Simulation summary

Calculations on B4CoFePdPt in P1 (2/2 superlattice) with DFT (LDA) yield a DOS within ~0.4 eV of E_F of 0.308 states/eV per atom.

With DFT-PBEsol, we obtain for CaFeO2 in P4/mmm a ΔH_f of -2.10 eV per atom.

Calculations on IrMgY in Imma with SevenNet-0 (machine-learned potential) yield a ΔH_f of -0.53 eV per atom.

Calculations on A15 GaNb3 with BLYP yield a DOS within ~0.4 eV of E_F of 1.265 states/eV per atom.

With PBE+D3(BJ), we obtain for an isolated sheet of GaInS2 (parallel-stacked bilayer with S in the hollow position) (remark: doubtful) an EA of 4.23 eV.

Calculations on CHf2N3Zr2 in C2/m (2/2 superlattice) with DFT-PBE yield a ΔH_f of -1.75 eV per atom.

With LAK, we obtain for CHfOSn in R3m (remark: doubtful: it includes the strain energy of another functional's geometry) a ΔH_f of -1.24 eV per atom.

With hybrid DFT (HSE06), we obtain for an isolated sheet of BiSbSeTe2 (two monolayers in the same orientation, tellurium above tellurium) a calculated bandgap energy of 0.90 eV.